CH2NH(ads) → CH2N(ads) + H(ads) on Al-terminated Al3Ti(110) / rev-vdW-DF2 (remark: this method missed its lab check) / activation barrier from the adsorbed reactant 0.75 eV / energy of the transition state relative to the gas-phase reactant -0.83 eV
gaseous (tert-butyl)tris(dimethylamido)tin (Sn(tBu)(NMe2)3), Sn atom (bonded to 3 N and C), isolated molecule / RPBE ΔSCF on r2SCAN+rVV10 geometries / core-level Sn 3d5/2 binding-energy shift (relative to Sn bonded to 4 C in gaseous SnMe4) -0.03 eV